Sn₈BePd₃₉Sc₇Si (space group #44), (101) surface plane / r²SCAN / surface energy 1.5 J/m2
hexagonal Laves phase Os₂Zr, (0001) surface plane / r²SCAN / surface energy 2.9 J/m2
AlGaHfGe (space group #119), (001) surface plane / r²SCAN / surface energy 0.9 J/m2
GaHfCo₂ (space group #225), (111) surface plane / r²SCAN / surface energy 2.6 J/m2
Cu4Si4As4SeS3 (space group Pm), (100) surface / r²SCAN / surface energy 0.4 J/m2
Au₂K (space group #191), (0001) surface plane / r²SCAN+rVV10 / surface energy 0.6 J/m2
Ba3Bi4O12 (space group Im-3m), (411) surface / r²SCAN / surface energy 0.8 J/m2
WScBaKO₆ (space group #131), (110) surface plane / r²SCAN / surface energy 1.1 J/m2